With rev-vdW-DF2, we obtain for HfNi₆Al intermetallic in P6̄m2, #187 (keeping the HfNi₆Sn lattice) a density of states within about 0.2 eV of the Fermi level of 0.920 states/eV per atom.

Calculations on AgTi₄ intermetallic in I4/mmm, #139 (shear strain of +4.5% between the [100] and [001] directions) with r2SCAN yield a density of states within about 0.2 eV of the Fermi level of 1.200 states/eV per atom, an energy relative to the unstrained cell of 7.553 meV/atom and a shear stress of 3.226 GPa.

With HISS, we obtain for Ti2PtN in R-3m a density of states within about 0.2 eV of the Fermi level of 0.383 states/eV per atom and a mean Fermi velocity of 5.294 10⁵ m/s.

Calculations on Fe₅Pt intermetallic in Cmmm, #65 with HSE06 yield a density of states within about 0.2 eV of the Fermi level of 0.330 states/eV per atom, a spin polarisation near the Fermi level of -36.23 % and a largest spin moment on one atom of 3.247 μB.

Calculations on Y3Mg in Pm-3m with PBEsol yield a density of states within about 0.2 eV of the Fermi level of 1.662 states/eV per atom, a mean Fermi velocity of 2.098 10⁵ m/s, a Drude plasma energy (mean over directions) of 3.171 eV and a resistivity times mean free path, ρλ (mean over directions) of 12.51 10⁻¹⁶ Ω m².

With PBEsol+SOC, we obtain for MgPd₅As (magnesium palladium arsenide) in P4/mmm, #123 a density of states within about 0.2 eV of the Fermi level of 0.392 states/eV per atom.

With LAK, we obtain for Mg₃Pd₂AuGa₃ intermetallic in P6̄2m, #189 a density of states within about 0.2 eV of the Fermi level of 0.307 states/eV per atom.

Calculations on ScGe₂ (scandium digermanide) in Cmcm, #63 (+1.2% [001] uniaxial strain) with r2SCAN yield a density of states within about 0.2 eV of the Fermi level of 0.377 states/eV per atom, an energy relative to the unstrained cell of 1.262 meV/atom and a uniaxial stress, positive in tension of 1.816 GPa.

Calculations on Hf2RuCu in Fm-3m with PBEsol yield a density of states within about 0.2 eV of the Fermi level of 0.736 states/eV per atom, a mean Fermi velocity of 3.846 10⁵ m/s, a shear modulus (Hill average) of 48.29 GPa, a Young's modulus (Hill average) of 132.6 GPa, an elastic constant C11 of 211.6 GPa and an elastic constant C12 of 155.7 GPa.

With PBEsol, we obtain for IrSn2 in I4/mcm (on the lattice of CoSn2) a density of states within about 0.2 eV of the Fermi level of 0.309 states/eV per atom, a Drude plasma energy (mean over directions) of 5.487 eV, a Drude plasma energy (in the basal plane) of 5.987 eV, a Drude plasma energy (along c) of 4.314 eV, a resistivity times mean free path, ρλ (mean over directions) of 15.38 10⁻¹⁶ Ω m² and a resistivity times mean free path, ρλ (in the basal plane) of 13.61 10⁻¹⁶ Ω m².

With HSE06, we obtain for Lu₂CuAu intermetallic in Fm3̄m, #225 (keeping the Y₂CuAu lattice) a density of states within about 0.2 eV of the Fermi level of 0.466 states/eV per atom and a mean Fermi velocity of 6.283 10⁵ m/s.

With r2SCAN, we obtain for Nb₄N₅ (niobium nitride) in I4/m, #87 a density of states within about 0.2 eV of the Fermi level of 0.203 states/eV per atom.

With vdW-DF-cx, we obtain for LaFe₂In₂B (lanthanum iron indium boride) in P4/mmm, #123 a density of states within about 0.2 eV of the Fermi level of 0.752 states/eV per atom.

Calculations on TaMoAu2 in Pmmm (on the lattice of TaMoIr2) with HSE06 yield a density of states within about 0.2 eV of the Fermi level of 0.627 states/eV per atom and a mean Fermi velocity of 4.699 10⁵ m/s.

Calculations on Ba₂IrAgC (barium iridium silver carbide) in P4/mmm, #123 with r2SCAN yield a density of states within about 0.2 eV of the Fermi level of 0.435 states/eV per atom, a Drude plasma energy (mean over directions) of 3.882 eV, a Drude plasma energy (in the basal plane) of 2.389 eV, a Drude plasma energy (along c) of 5.815 eV, a resistivity times mean free path, ρλ (mean over directions) of 19.36 10⁻¹⁶ Ω m² and a resistivity times mean free path, ρλ (in the basal plane) of 40.82 10⁻¹⁶ Ω m².

With HSE12, we obtain for Ti₃ZnGa₃Ge₂ (titanium zinc gallium germanide) in P6̄2m, #189 a density of states within about 0.2 eV of the Fermi level of 0.312 states/eV per atom.

With OFR2, we obtain for WNi intermetallic in P4/mmm, #123 (keeping the WIr lattice) a density of states within about 0.2 eV of the Fermi level of 1.051 states/eV per atom, a mean Fermi velocity of 3.565 10⁵ m/s and a largest spin moment on one atom of 0.000 μB.

Calculations on ordered PtSi₀.₅Ge₁.₅ in P3m1, #156 (keeping the Sn₂SiGe₃ lattice) with LDA (remark: doubtful: a control may not isolate what it is meant to, or may not be quite as described) yield a density of states within about 0.2 eV of the Fermi level of 0.429 states/eV per atom.

Calculations on TaNbV₃ intermetallic in Cm, #8 (at 9 GPa) with r2SCAN yield a density of states within about 0.2 eV of the Fermi level of 1.405 states/eV per atom.

Calculations on ReCrB₂ (rhenium chromium boride) in Amm2, #38 with HSEsol yield a density of states within about 0.2 eV of the Fermi level of 0.414 states/eV per atom and a mean Fermi velocity of 5.782 10⁵ m/s.

With PBEsol+SOC, we obtain for ZrMoP (zirconium molybdenum phosphide) in P6̄2m, #189 a density of states within about 0.2 eV of the Fermi level of 0.422 states/eV per atom.

Calculations on InBPSb in Pmm2, #25 with WC yield a density of states within about 0.2 eV of the Fermi level of 0.240 states/eV per atom.

Calculations on BaCdCu2P2 in P-3m1 (on the lattice of BaMgCu2P2) with PBEsol yield a density of states within about 0.2 eV of the Fermi level of 0.117 states/eV per atom.

With PBEsol, we obtain for K₂NaZnF₆ (potassium sodium zinc fluoride) in Fm3̄m, #225 (remark: doubtful: the average over energy may be far from the value at the Fermi level itself, and can even change the other way) a density of states within about 0.2 eV of the Fermi level of 0.839 states/eV per atom.